{"compound": "NiAl(110) surface carrying 17.3 adsorbed chlorine atoms per nm², with no adsorbates beforehand", "system": "reaction Cl(g) → Cl(surface), 0.92 nm² surface cell", "method": "rev-vdW-DF2//r2SCAN+rVV10", "remark": "r2SCAN+rVV10 missed its lab check; a rebuilt layer, which a real surface needn't reach", "mean ΔE_rxn from zero up to this coverage [eV]": -3.21}
{"compound": "cubic diamond (carbon)", "system": "nickel interstitial, in the lowest-energy configuration along its migration path", "method": "hybrid DFT (HSE06)", "remark": "the same calculation in r2SCAN missed its lab check", "defect relaxation volume for q = 0 [Å3]": 15.4}
{"compound": "rutile TiO2 with 2 Al for Ti and 1 O vacancy in 16 formula units", "system": "lowest arrangement found, (101) film strained 50% of the way to the lattice of RuO2, space group P1, the ideal rutile cell's axes", "method": "DFT (PBEsol)", "remark": "not checked against measurements; the rutile cell can't hold a distortion that may lower it; for one orientation of the dopants", "lattice parameter along the a axis [Å]": 4.591, "b-axis length [Å]": 4.523, "c-axis length [Å]": 2.939, "V_f.u. [Å3]": 30.51, "maximum deviation of the cell angles from 90° [deg]": 1.1}
{"compound": "a regular O atom near the interface of amorphous Al2O3 on ZnO(11-20)", "system": "3.1 Å into the amorphous Al2O3 from interface 1, total charge +1, reaction: O-H → H on another O, sought towards the channel's middle", "method": "HISS + transition-state theory with a kT/h prefactor", "remark": "one path at one site in one model; not checked against measurements", "order of magnitude, log10(k/s⁻¹), of the forward rate with zero-point vibrational energy correction at 125 °C": -4.2, "order of magnitude, log10(k/s⁻¹), of the forward rate with zero-point vibrational energy correction at 400 °C": 3.0, "log10 of the reverse-reaction rate per second with zero-point vibrational energy correction, 125 °C": 3.7, "log10 of the reverse-reaction rate per second with zero-point vibrational energy correction, 400 °C": 7.7}
{"compound": "P-doped silica glass (PSG, atomic P/Si = 1/8, Si32P4O74 supercell)", "system": "reaction P-O + HF → P-F + H-O of one molecule with one P-O bond, one bond chosen for product stability, 1.59 Å long, coordination 4 O at the attacked P and 2 P at the leaving O, angle at that O 132°", "method": "r2SCAN+rVV10", "remark": "this method missed its lab check on reaction energies; the glass is a bond-switching model", "reaction energy relative to the gas-phase molecule and the pristine glass (negative = exothermic) [eV]": -0.76}
{"compound": "Hf(MeCp)2Me(OMe) adsorbed on Si(100)-(2×1), with one H on each dimer atom", "system": "not dissociated, surface concentration 0.42E14 cm-2", "method": "r2SCAN+rVV10", "surface deformation energy [eV]": 0.01, "adsorbate preparation energy [eV]": 0.00, "interaction energy between the deformed adsorbate and the deformed surface [eV]": -0.64, "ΔE_c,nl on adsorption (nonlocal dispersion term) [eV]": -0.51}
{"compound": "gas-phase ion-pair formation e⁻ + W(NtBu) → W⁻ + NtBu⁺ (rearranged) + e⁻", "method": "r2SCAN-D4//ωB97X-D3(BJ)", "remark": "not checked against measurements", "0 K thermochemical threshold energy [eV]": 10.09}
{"compound": "Al(CH3)BrCl adsorbed on Al3Sc(111) exposing both Al and Sc atoms", "method": "detailed balance with unit sticking on rev-vdW-DF2", "remark": "this method missed its lab check on binding energies; some starts fell apart, so it may be short-lived", "desorption rate constant at 200 °C, log10(k/s⁻¹)": -1.9, "desorption rate constant at 300 °C, log10(k/s⁻¹)": 1.4, "desorption rate constant at 400 °C, log10(k/s⁻¹)": 3.6}
{"compound": "surface decomposition of CH3CHCHC* to CH2CHCHC* + H* on the Si termination of NbSi2(10-12)", "method": "optB88-vdW//rev-vdW-DF2", "remark": "not checked against measurements", "reaction energy at infinite separation of the adsorbed species [eV]": 0.21}
{"compound": "bare (111)-oriented copper surface", "system": "C atom (bonded to H and 2 C; one of 3 alike) of intact adsorbed pyridine, adsorbed at a surface density of 1.14 × 10¹⁴ per cm²", "method": "r2SCAN ΔSCF on r2SCAN+rVV10 geometries", "remark": "not checked against measurements", "initial-state part of the C 1s shift (relative to C bonded to H and 2 C in gaseous pyridine, 1.39 and 1.39 Å from its heavy neighbours, after adding the adsorbate-free surface's work function) [eV]": 1.65}
{"compound": "In-Ga-Zn oxide (amorphous, 5:1:6 metal atomic ratio)", "system": "Zn atom (bonded to 5 O; 3.56 Å from the defect) at interstitial H (charge +1; as a hydroxyl; nearest metals In at 2.5 Å, In at 2.7 Å, In at 2.7 Å, Zn at 2.8 Å and Zn at 3.0 Å)", "method": "DFT (r2SCAN)", "remark": "such values missed their lab check; a learned potential made the glass", "C_Q(⁶⁷Zn) [MHz]": 14.5, "quadrupole asymmetry parameter η": 0.25}
{"compound": "interstitial H in amorphous InGaZnO4 (cooling rate of 3 × 10¹² K/s)", "system": "simulation cell of 168 atoms, sample ID 8", "method": "DFT (r2SCAN)", "remark": "a learned potential made the glass; not checked against measurements; the RPA puts such levels lower in energy", "level depth E_C − ε(+1/-1) with each charge at its own most stable site (charge -1 limited to the hydride form) [eV]": -0.94, "(+1/-1) charge transition level below the conduction band minimum, between the most stable site of each charge state [eV]": -0.91}